Simulation summary

When a Ga atom (with a share of the trapped electrons; neighbours O at 1.85, 1.88 and 1.96 Å; nearest metal In at 2.64 Å; 2.63 Å from the defect) at interstitial H (charge -1; as a hydroxyl; nearest metals Ga at 2.4 Å, Zn at 2.6 Å, Ga at 2.6 Å, In at 2.7 Å and In at 2.9 Å) in amorphous InGaZnO4 generated with a cooling rate of 3 K/ps is calculated with r²SCAN (remark: such values missed their lab check; a learned potential made the glass; metals trap two of the electrons, and in HSE06 such forms are almost never as stable as charge +1; includes a lasting rearrangement of the glass), the ⁷¹Ga quadrupole coupling constant (C_Q) is 23.0 MHz and the EFG asymmetry parameter η is 0.68.
When a Ga atom (neighbours O at 1.76, 1.85 and 1.90 Å; H at 1.56 Å; nearest metal Ga at 3.10 Å; 1.56 Å from the defect) at an O vacancy holding two H (charge +2; as one H on metal and a hydroxyl; the missing O was bonded to 4 Ga; nearest metals Ga at 1.8 Å, Ga at 2.1 Å, Ga at 2.2 Å, Ga at 2.4 Å and Ga at 3.3 Å) in Ga2O3 in the amorphous phase is calculated with HSE06 on r2SCAN geometries (remark: such values missed their lab check; a learned potential made the glass), the ⁷¹Ga quadrupole coupling constant (C_Q) is -29.0 MHz and the EFG asymmetry parameter η is 0.28.